Calculated properties

DFT-r2SCAN run on InAu5Ca4 in P4/mmm finished: average QTAIM atomic volume of Ca = 13.6 Å3, average QTAIM atomic volume of Au = 31.0 Å3, average QTAIM atomic volume of In = 19.3 Å3
r²SCAN+rVV10 run on TlRbTe5 in Cm finished: average QTAIM atomic volume of Rb = 27.8 Å3, average QTAIM atomic volume of Tl = 33.8 Å3, average QTAIM atomic volume of Te = 39.2 Å3
r²SCAN+rVV10 run on CuBa2Sb3 in Fmmm finished: average QTAIM atomic volume of Ba = 29.2 Å3, average QTAIM atomic volume of Cu = 21.1 Å3, average QTAIM atomic volume of Sb = 38.9 Å3
DFT-r2SCAN run on Sr11Ge4N6 in P4/nbm finished: average QTAIM atomic volume of Sr = 20.3 Å3, average QTAIM atomic volume of Ge = 38.3 Å3, average QTAIM atomic volume of N = 20.0 Å3
r²SCAN+rVV10 run on C12H28O4P2PtS4 in P-1 finished: average QTAIM atomic volume of Pt = 23.2 Å3, average QTAIM atomic volume of H = 7.0 Å3, average QTAIM atomic volume of C = 9.0 Å3, average QTAIM atomic volume of P = 6.5 Å3, average QTAIM atomic volume of O = 14.9 Å3, average QTAIM atomic volume of S = 29.4 Å3
DFT-r2SCAN run on IrRu6V5 in Immm finished: average QTAIM atomic volume of V = 9.1 Å3, average QTAIM atomic volume of Ru = 16.5 Å3, average QTAIM atomic volume of Ir = 17.4 Å3
DFT-r2SCAN run on Al8Fe4Lu in I4/mmm finished: average QTAIM atomic volume of Lu = 14.6 Å3, average QTAIM atomic volume of Fe = 20.7 Å3, average QTAIM atomic volume of Al = 11.1 Å3
r²SCAN+U run on Ru4Cu3O12 in Im-3 finished: average QTAIM atomic volume of Cu = 8.9 Å3, average QTAIM atomic volume of Ru = 10.3 Å3, average QTAIM atomic volume of O = 10.8 Å3
DFT-r2SCAN run on InMg4Sr5 in P4/mmm finished: average QTAIM atomic volume of Sr = 24.9 Å3, average QTAIM atomic volume of Mg = 47.0 Å3, average QTAIM atomic volume of In = 49.2 Å3
DFT-r2SCAN run on In5Ag12Sr2 in R-3m finished: average QTAIM atomic volume of Sr = 20.1 Å3, average QTAIM atomic volume of Ag = 21.6 Å3, average QTAIM atomic volume of In = 21.4 Å3
r²SCAN+rVV10 run on Ba2S3 in Cm finished: average QTAIM atomic volume of Ba = 27.6 Å3, average QTAIM atomic volume of S = 32.8 Å3
DFT-r2SCAN run on Zn3PdY3Ge2 in P-62m finished: average QTAIM atomic volume of Y = 15.8 Å3, average QTAIM atomic volume of Pd = 23.5 Å3, average QTAIM atomic volume of Zn = 17.1 Å3, average QTAIM atomic volume of Ge = 26.9 Å3
DFT-r2SCAN run on CaPtP2O7 in Imma finished: average QTAIM atomic volume of Ca = 12.5 Å3, average QTAIM atomic volume of Pt = 17.5 Å3, average QTAIM atomic volume of P = 2.8 Å3, average QTAIM atomic volume of O = 14.8 Å3
r²SCAN+rVV10 run on Ga2NiTe4 in P1 finished: average QTAIM atomic volume of Ni = 16.2 Å3, average QTAIM atomic volume of Ga = 18.1 Å3, average QTAIM atomic volume of Te = 37.1 Å3
DFT-r2SCAN run on ordered NaBr0.2Cl0.8 in R-3m finished: average QTAIM atomic volume of Na = 9.2 Å3, average QTAIM atomic volume of Br = 40.3 Å3, average QTAIM atomic volume of Cl = 35.6 Å3
DFT-r2SCAN run on NaK6RbO in P1 finished: average QTAIM atomic volume of Rb = 97.8 Å3, average QTAIM atomic volume of K = 40.7 Å3, average QTAIM atomic volume of Na = 139.5 Å3, average QTAIM atomic volume of O = 24.1 Å3